Calculated properties

Within GW (G0W0 from r2SCAN), InSbSe (Pm) is found to have a computed least direct gap of 1.89 eV, a quasiparticle weight at valence top of 0.77, a quasiparticle weight at conduction bottom of 0.79, a computed band gap with spin-orbit coupling of 1.57 eV and a computed least direct gap with spin-orbit coupling of 1.83 eV. Within r2SCAN+rVV10, Ti₃Te₂ (I4/mmm) is found to have a permittivity at 633 nm (ε1) of 7.2 and a permittivity at 633 nm (ε2) of 18. Within r2SCAN+rVV10, SrMg₃Cl₈ (R-3m) is found to have a volume of 26.0 Å³/atom. Within r2SCAN+U, Zn₂FeWO₆ (P1) is found to have a mean electron effective mass of 1.80 m_e.